Calculated properties

* AgAl3 (space group C2/c, No. 15), in the CuAl3 lattice: r2SCAN total EPC strength λ 0.351, mean free path le of conduction electrons at room temperature 15.60 nm
* Sc4La3BiO12 (space group P1, No. 1), +2% biaxial strain parallel to (001), zero out-of-plane strain: r2SCAN+D3(BJ)-ATM ε∞ (isotropic average) 4.784, direction-averaged n(0) 2.187
* MgY2SiN4 (space group I-42m, No. 121): r2SCAN+D3(BJ)-ATM softest optical mode frequency at q = 0 (negative if unstable) 170.5 cm⁻¹, ε∞ (isotropic average) 5.575, direction-averaged n(0) 2.361, linear birefringence (e-ray index minus o-ray index) 0.072
* TiRhGa (space group P63/mmc, No. 194): OFR2 atomic volume 14.3 Å³ per atom